Computed values

amorphous indium-zinc oxide (5:1 In:Zn), O atom (bonded to 3 In and 1 Zn; 3.86 Å from the defect) at an O vacancy holding one H (charge +1; as H on metal; the missing O was bonded to 4 In and 1 Zn; nearest metals Zn at 1.9 Å, In at 2.4 Å, In at 2.6 Å, In at 2.8 Å and In at 2.8 Å) / HSE06 on r²SCAN geometries (remark: such values missed their lab check; a learned potential made the glass) / quadrupole coupling C_Q of ¹⁷O: -1.78 MHz
non-crystalline InGaZnO₄, O atom (bonded to 3 Ga; 3.84 Å from the defect) at an O vacancy holding one H (charge +1; as H on metal; the missing O was bonded to 2 Ga and 1 Zn; nearest metals Ga at 1.8 Å, Zn at 2.0 Å, Ga at 2.8 Å, Zn at 3.2 Å and In at 3.3 Å) / DFT-r2SCAN (remark: such values missed their lab check; a learned potential made the glass) / quadrupole coupling C_Q of ¹⁷O: 5.86 MHz / field-gradient asymmetry η: 0.22
In-Ga-Zn oxide (amorphous, 4:2:3 metal atomic ratio), O atom (bonded to 2 In and 1 Ga; 3.29 Å from the defect) at an O vacancy (charge 0; the missing O was bonded to 3 In; nearest metals In at 1.5 Å, In at 2.1 Å, In at 2.5 Å, Zn at 2.8 Å and Zn at 3.3 Å) / DFT-r2SCAN (remark: such values missed their lab check; a learned potential made the glass) / quadrupole coupling C_Q of ¹⁷O: 4.21 MHz / field-gradient asymmetry η: 0.17
In-Ga-Zn oxide (amorphous, 3:1:2 metal atomic ratio), O atom (bonded to 3 In; 2.94 Å from the defect) at interstitial H (charge +1; as a hydroxyl; nearest metals In at 2.6 Å, In at 2.7 Å, Ga at 2.9 Å, In at 3.0 Å and Ga at 3.1 Å) / DFT-r2SCAN (remark: such values missed their lab check; a learned potential made the glass) / quadrupole coupling C_Q of ¹⁷O: 4.43 MHz / field-gradient asymmetry η: 0.73
In-Ga-Zn oxide (amorphous, 2:2:1 metal atomic ratio), O atom (bonded to 2 In and 1 Zn at 1.93 to 2.06 Å), defect-free, quenched sample 6 / r²SCAN with semicore states (remark: such values missed their lab check; a learned potential made the glass; the sign means little, as η is near 1) / quadrupole coupling C_Q of ¹⁷O: -4.32 MHz
amorphous In-Ga-Zn oxide (In:Ga:Zn = 2:1:1), O atom (bonded to 1 In, 1 Ga and 1 Zn; 2.75 Å from the defect) at interstitial H (charge -1; as H on metal; nearest metals In at 1.8 Å, Ga at 2.6 Å, Zn at 2.7 Å, Zn at 2.7 Å and In at 2.7 Å) / HSE06 on r²SCAN geometries (remark: such values missed their lab check; a learned potential made the glass; usually not the lowest form at this charge; includes a lasting rearrangement of the glass) / quadrupole coupling C_Q of ¹⁷O: 5.96 MHz
In-Ga-Zn oxide (amorphous, 4:1:1 metal atomic ratio), O atom (bonded to 2 In, 1 Ga and 1 Zn; 3.25 Å from the defect) at interstitial H (charge +1; as a hydroxyl; nearest metals Ga at 2.4 Å, In at 2.6 Å, In at 2.6 Å, In at 2.9 Å and Ga at 3.2 Å) / LAK on r²SCAN geometries (remark: such values missed their lab check; a learned potential made the glass) / quadrupole coupling C_Q of ¹⁷O: -1.97 MHz
In-Ga-Zn oxide (amorphous, 1:2:1 metal atomic ratio), O atom (bonded to 1 In, 1 Ga and 1 Zn; 3.43 Å from the defect) at an O vacancy holding one H (charge -1; as H on metal; the missing O was bonded to 2 In and 1 Ga; nearest metals Ga at 1.6 Å, In at 1.9 Å, In at 2.3 Å, In at 3.2 Å and Zn at 3.3 Å) / HSE06 on r²SCAN geometries (remark: such values missed their lab check; a learned potential made the glass; metals trap two of the electrons, and in HSE06 such forms are almost never as stable as charge +1) / quadrupole coupling C_Q of ¹⁷O: 5.37 MHz
amorphous In-Ga-Zn oxide (In:Ga:Zn = 1:1:2), O atom (bonded to 2 Ga and 2 Zn at 1.81 to 2.44 Å), defect-free, quenched sample 2 / LAK on r²SCAN geometries (remark: such values missed their lab check; a learned potential made the glass) / quadrupole coupling C_Q of ¹⁷O: -2.67 MHz
In-Ga-Zn oxide (amorphous, 10:1:1 metal atomic ratio), O atom (neighbours Ga at 1.81 Å (which has 4 O), In at 2.18 Å (7 O), In at 2.21 Å (6 O), In at 2.63 Å (5 O); 2.59 Å from the defect) at interstitial H (charge -1; as H on metal; nearest metals In at 1.9 Å, In at 2.0 Å, Ga at 2.8 Å, Ga at 3.0 Å and In at 3.1 Å) / HSE06 on r²SCAN geometries (remark: such values missed their lab check; a learned potential made the glass; usually not the lowest form at this charge) / quadrupole coupling C_Q of ¹⁷O: 3.69 MHz / field-gradient asymmetry η: 0.44
amorphous In-Ga-Zn oxide (In:Ga:Zn = 3:1:1), O atom (bonded to 4 In; 2.59 Å from the defect) at interstitial H (charge -1; as a hydroxyl; nearest metals In at 2.5 Å, Zn at 2.7 Å, In at 2.7 Å, In at 2.8 Å and In at 3.1 Å) / DFT-r2SCAN (remark: such values missed their lab check; a learned potential made the glass; it may ionize in a larger cell; metals trap two of the electrons, and in HSE06 such forms are almost never as stable as charge +1; includes a lasting rearrangement of the glass) / quadrupole coupling C_Q of ¹⁷O: -2.13 MHz / field-gradient asymmetry η: 0.82
In-Ga-Zn oxide (amorphous, 2:1:2 metal atomic ratio), O atom (bonded to 1 In, 1 Ga and 1 Zn at 1.85 to 2.19 Å), defect-free, quenched sample 3 / DFT-r2SCAN (remark: such values missed their lab check; a learned potential made the glass) / quadrupole coupling C_Q of ¹⁷O: 4.29 MHz / field-gradient asymmetry η: 0.12